Computed values

- Ta2NiRh (Pmm2), 3 + 3 superlattice: DFT-HSE06 formation energy -0.33 eV atom⁻¹
- KFeO$_{3}$ (Pm$\bar{3}$m, cubic): DFT-PBEsol mean density of states in a window of roughly ±0.4 eV centred on E$_{F}$ 0.463 states/eV per atom, spin polarization near the Fermi level -25.73 %, maximum local spin moment 2.470 Bohr magnetons
- MoAsP (Pca2$_{1}$, orthorhombic), superlattice with 2/2 periodicity: PET-OMAD-S (machine-learned potential) formation energy -0.43 eV atom⁻¹
- Ta4FeP (P4/mcc): MACE-MPA-0 (machine-learned potential) volume 15.7 Å³/atom
- PdPtSi (P4/nmm, tetragonal): DFT-HSE06 formation energy -0.82 eV atom⁻¹
- Mo$_{2}$CoPt (I4/mmm, tetragonal): EAM (force field) bulk modulus B$_{0}$ 167 GPa
- V$_{4}$InGaC$_{2}$ (P$\bar{6}$m2, hexagonal), superlattice with 3/3 periodicity: DFT-PBEsol volume 12.3 Å³/atom
- rock-salt magnesium monoxide: PBEsol0 bulk modulus B$_{0}$ 179 GPa [measured: bulk modulus = 162.8 GPa (single crystal, adiabatic, ultrasonic)]